DFT results

- amorphous ternary oxide containing indium and gallium in a mole ratio of 1 to 5, O atom (bonded to 3 Ga; 2.52 Å from the defect) at an O vacancy (charge +2; the missing O was bonded to 2 In and 2 Ga; nearest metals Ga at 1.7 Å, Ga at 2.2 Å, In at 2.5 Å, In at 2.9 Å and Ga at 3.1 Å): LAK on r²SCAN geometries (remark: such values missed their lab check; a learned potential made the glass; includes a lasting rearrangement of the glass) NQCC C_Q for ¹⁷O 3.54 MHz
- tetragonal (P4mm) PbTiO3(001) sandwiched between short-circuited Al(001) electrodes, 16 cation planes, TiO2/PbO terminated (bottom/top), fcc Al electrodes strained to the film, abrupt monodomain model, P pointing toward the top interface: PBEsol with a finer k-mesh on r²SCAN+rVV10 geometries (remark: the same calculation in HSE06 missed its lab check; carriers spilled into the film in r2SCAN+rVV10, so barriers and fields reflect a pinned band edge, not the interface) electron barrier height for polarization directed away from the interface -0.13 eV, n-type Schottky barrier with polarisation pointing towards the interface 0.33 eV, Φp (P pointing away from the interface) 1.85 eV, Φp (P pointing toward the interface) 1.39 eV
- Ir(111)-(2×2) with 0.25 ML of O in fcc sites, O atom (bonded to Mo, and to Ir of the surface) of intact adsorbed MoOCl4, 0.98 nm⁻² coverage: RPBE ΔSCF on r²SCAN+rVV10 geometries (remark: its lab check passed, but had no case like this; at best metastable, as a reacted form is lower) O 1s BE (vs. EF, one-point calibration to experiment) 530.30 eV
- ordered Hf0.5Zr0.5O2 (space group Pc), substitutional Rh on the Hf site (RhHf), polar orthorhombic phase, Hf and Zr in alternate (001) planes, charge -2, spin 1/2, about C1 symmetry, nucleus: Zr with 7 O at 1.96 to 2.29 Å, 3.49 Å from the atom with the most spin: HSE (remark: hardly checked against measurements for such a metal; the isotropic part lacks core polarization) anisotropic component (A∥ − A_iso)/2 of the ⁹¹Zr hyperfine tensor -0.41 MHz
- monoclinic B4C (space group Cm), substitutional Bi on the C site (BiC), site 2a, first coordination shell 6 × B, average site–B distance 1.74 Å: r²SCAN with HSE06 band edges (remark: spin-orbit coupling matters here, and is left out; the host's gap may be too narrow; this method missed its lab check) trap level Et − Ev (-/+) 2.89 eV, trap depth Ec − Et (-/+) 0.91 eV
- reaction Si2Cl6* → 2 SiCl3* on Si-terminated IrSi(011) (axes b < a < c) precovered with 19.1 Ir per nm², in-plane cell area 1.57 nm²: RPBE//rev-vdW-DF2 (remark: DFT didn't follow the whole path; the saddle is mainly another motion than the bond's breaking; it binds differently on the clean surface; the clean surface's value is doubtful) transition-state destabilisation relative to the clean surface, both energies referenced to the gas (positive = less stable) 0.04 eV
- 4H-SiC (space group P63mc), C on Si's site next to F on C's site, 4H polytype, charge +2, Cs symmetry, local vibrational mode: the 3rd highest of 3, mostly of atoms other than the defect's C and F, in a phonon gap: RPBE at r²SCAN's lattice (remark: its lab check passed, but had no case like this) harmonic frequency 683 cm^-1
- α-cristobalite SiO2(101) with a single-silanol density of 4.9 nm⁻², band of the Si-O stretch of O bonded to Hf and Si (mixed with the Hf-O stretch of O bonded to Hf and Si; one mode per cell) at the reacting site before the step O-Hf(C5H5)(NMe2)2* → O-HfH(C5H5)(NMe2)* + MeN=CH2 (earlier: HfCp(NMe2)3 binds at O-H and loses NMe2 as HNMe2), in-plane cell area of 1.6 nm²: GGA-PBEsol (remark: such values missed their lab check in r2SCAN+rVV10) harmonic vibrational frequency 1017 cm^-1